Simulation summary

monoclinic O2Zr in P2_1/c, defect pair of carbon incorporated on the oxygen sublattice and the hydrogen interstitial, charge 0, spin 1/2, on the O site with 3 Zr at a mean 2.09 Å, about C1 symmetry, nucleus: Zr with 6 O at 2.10 to 2.24 Å, 1 C at 2.21 Å and 1 H at 2.25 Å, 2.21 Å from the atom with the most spin
functional: r²SCAN on HSE06 geometries
remark: this charge is never the stable one; the isotropic part lacks core polarization; in a test radical the isotropic part was over 25% off the all-electron value
⁹¹Zr dipolar hyperfine term T (A∥ = a_iso + 2T): -4.44 MHz

ordered Hf0.5Zr0.5O2 in Pc, nitrogen interstitial, polar orthorhombic phase, Hf and Zr in alternate (001) planes, charge -2, spin 1/2, about C1 symmetry, nucleus: Zr with 7 O at 2.08 to 2.49 Å and 1 N at 2.27 Å, 2.27 Å from the atom with the most spin
functional: PBEsol on HSE06 geometries
remark: this charge is never the stable one; the isotropic part lacks core polarization
⁹¹Zr dipolar hyperfine term T (A∥ = a_iso + 2T): -1.92 MHz